We ran ωB97M-V//ωB97X-D3(BJ) on the gas-phase dissociation ZnCl(dmae)⁻ → Zn(dmae)⁻ (rearranged) + Cl (dmae: 2-dimethylaminoethoxo) (remark: not checked against measurements) and found that its 0 K dissociation energy is 3.66 eV.

We ran r2SCAN with HSE06 band edges on Cr at an interstitial site in α-Si3N4 (remark: a lower state may be missing; less sure for a partly filled d or f shell; a charge may not be stable; an unsure finite-size correction; the carriers may be the host's own; the host's gap may be too narrow) and found that its trap level Et − Ev (3+/2+) is 0.09 eV and its trap depth Ec − Et (3+/2+) is 6.04 eV.